First-principles data

crystal & space group & method & elastic shear modulus [GPa] & elastic modulus (E) [GPa] & Poisson's ratio ν & volumetric mass density [g/cm3] & inverse volume compressibility [GPa] & universal anisotropy index A^U \\
\hline
tetragonal NiPdS$_{2}$ & P$\bar{4}$m2, #115 & DFT-r2SCAN & 22.5 & 63.2 & 0.41 & 5.55 & 106 & 6.1 \\